DFT results

B8 barium monoxide
functional: r2SCAN+D3(BJ)
mean clamped-ion dielectric constant: 4.199
isotropically averaged refractive index n(λ → ∞): 2.049
optical birefringence (extraordinary minus ordinary): 0.046
experiment: BaO (Fm-3m): electronic permittivity 4 (298 K), refractive index 1.98 (at 589 nm, made by fusion)

lithium orthoniobate (Li₃NbO₄) (No. 139), under 1.5 GPa pressure
functional: PBEsol
remark: doubtful
mean clamped-ion dielectric constant: 4.948
isotropically averaged refractive index n(λ → ∞): 2.224

BeBr₂Cl₂Cu₂ (No. 42)
functional: LDA
mean clamped-ion dielectric constant: 4.130
isotropically averaged refractive index n(λ → ∞): 2.032

F₄La₄SSe₃ (No. 42)
functional: PBEsol
remark: doubtful
mean clamped-ion dielectric constant: 6.468
isotropically averaged refractive index n(λ → ∞): 2.543

AgNaSe₄Y₂ (No. 10), under 1 GPa pressure
functional: PBEsol
mean clamped-ion dielectric constant: 7.950
isotropically averaged refractive index n(λ → ∞): 2.820

CaSnO3 (R-3)
functional: LDA
mean clamped-ion dielectric constant: 3.796
isotropically averaged refractive index n(λ → ∞): 1.948
optical birefringence (extraordinary minus ordinary): -0.081

BaRaSe₂ (No. 123), periodic 1/1 multilayer
functional: GAM
mean clamped-ion dielectric constant: 4.913
isotropically averaged refractive index n(λ → ∞): 2.217
optical birefringence (extraordinary minus ordinary): -0.002

Cd₃S₅Se₃Zn₅ (No. 156)
functional: PBEsol
remark: doubtful
mean clamped-ion dielectric constant: 6.732
isotropically averaged refractive index n(λ → ∞): 2.595

LiPbRhTi (No. 216)
functional: HLE16
remark: doubtful
mean clamped-ion dielectric constant: 29.22
isotropically averaged refractive index n(λ → ∞): 5.406

Cl₃Cs₂FH₂ (No. 42)
functional: PBEsol
mean clamped-ion dielectric constant: 2.446
isotropically averaged refractive index n(λ → ∞): 1.564

BeS₄Zn₃ (No. 215), uniaxially strained by +1.6% along [001]
functional: N12
mean clamped-ion dielectric constant: 5.342
isotropically averaged refractive index n(λ → ∞): 2.311
optical birefringence (extraordinary minus ordinary): 0.017

BaCsIO₆Sr (No. 146)
functional: PBEsol
mean clamped-ion dielectric constant: 3.383
isotropically averaged refractive index n(λ → ∞): 1.839
optical birefringence (extraordinary minus ordinary): -0.070

ScSeO3Cl (P21/m)
functional: PBEsol
mean clamped-ion dielectric constant: 3.777
isotropically averaged refractive index n(λ → ∞): 1.944

Al₃BGaP₅ (No. 160), ε_biax = +1% in the (0001) plane
functional: r2SCAN
remark: doubtful
mean clamped-ion dielectric constant: 8.469
isotropically averaged refractive index n(λ → ∞): 2.910

AuKSe₂ (No. 127)
functional: r2SCAN
mean clamped-ion dielectric constant: 7.152
isotropically averaged refractive index n(λ → ∞): 2.674

Ba₂O₆TaTl (No. 225)
functional: r2SCAN+D3(BJ)-ATM
mean clamped-ion dielectric constant: 4.814
isotropically averaged refractive index n(λ → ∞): 2.194
optical birefringence (extraordinary minus ordinary): 0.000

Cs2Ag2SeTe (P4mm)
functional: LDA
remark: doubtful
mean clamped-ion dielectric constant: 7.368
isotropically averaged refractive index n(λ → ∞): 2.714

AlBi₂O₆Sc (No. 146)
functional: N12
mean clamped-ion dielectric constant: 5.783
isotropically averaged refractive index n(λ → ∞): 2.405
optical birefringence (extraordinary minus ordinary): -0.071

AsCs₂Mg₂Sb (No. 99)
functional: N12
remark: doubtful
mean clamped-ion dielectric constant: 8.309
isotropically averaged refractive index n(λ → ∞): 2.882

MgS₈Zn₇ (No. 156)
functional: r2SCAN+D4
mean clamped-ion dielectric constant: 5.156
isotropically averaged refractive index n(λ → ∞): 2.271
optical birefringence (extraordinary minus ordinary): 0.019

Na2PtSe2 (Cmc21)
functional: GAM
mean clamped-ion dielectric constant: 7.155
isotropically averaged refractive index n(λ → ∞): 2.675

CaO₄Zn₃ (No. 160)
functional: PBEsol
remark: doubtful
mean clamped-ion dielectric constant: 4.727
isotropically averaged refractive index n(λ → ∞): 2.174

Ba₃Nb₂O₉Sr (No. 164)
functional: PBEsol
mean clamped-ion dielectric constant: 4.580
isotropically averaged refractive index n(λ → ∞): 2.140
optical birefringence (extraordinary minus ordinary): -0.109

K₂Li₄PSb (No. 25)
functional: PBEsol
remark: doubtful
mean clamped-ion dielectric constant: 6.312
isotropically averaged refractive index n(λ → ∞): 2.512